{"formula": "hydroxylated m-HfO₂(-111) slab with 2.3 singly coordinated and 2.3 bridge-bonded OH groups per nm² of surface", "case": "surface O atom (bonded to Hf, and to Si of the adsorbate; accepting an H bond from O; level with the adsorbate-free surface's top heavy atom) beside the adsorbed product of the step O-H* + Si2Cl6 → O-Si(SiCl3)Cl2* + HCl (SiCl3 = trichlorosilyl), adsorbed at an areal density of 0.76/nm²", "xc": "HSE06 ΔSCF on r²SCAN+rVV10 geometries", "remark": "its lab check passed, but had no case like this; the product may have lower forms", "BE(O 1s) relative to E_vac of the surface prior to adsorption (single-line experimental calibration) [eV]": 535.20, "O 1s BE shift from the substrate signal [eV]": 0.01}
{"formula": "silanol-terminated SiO₂ (α-cristobalite, (101) face) with 4.9 single ≡Si–OH sites per nm²", "case": "surface O atom (bonded to Si, and to In of the adsorbate; 0.3 Å below the adsorbate-free surface's top heavy atom) beside reacted InMe2(OiPr) (turned into C5H14InO (with H from the slab, on O)), adsorbed at an areal density of 0.61/nm²", "xc": "HSE06 ΔSCF on r²SCAN+rVV10 geometries", "remark": "its lab check passed, but had no case like this; other products may be lower", "BE(O 1s) relative to E_vac of the surface prior to adsorption (single-line experimental calibration) [eV]": 535.76, "O 1s BE shift from the substrate signal [eV]": -2.20}
{"formula": "clean α-Al₂O₃(0001)", "case": "surface O atom (bonded to 2 Al, and to Si of the adsorbate; 0.2 Å above the adsorbate-free surface's top heavy atom) beside reacted SiH4 (split into SiH3 (on Al and O) and H (on Al)), adsorbed at an areal density of 0.73/nm²", "xc": "HSE06 ΔSCF on r²SCAN+rVV10 geometries", "remark": "its lab check passed, but had no case like this; other products may be lower", "BE(O 1s) relative to E_vac of the surface prior to adsorption (single-line experimental calibration) [eV]": 537.15, "O 1s BE shift from the substrate signal [eV]": 1.91}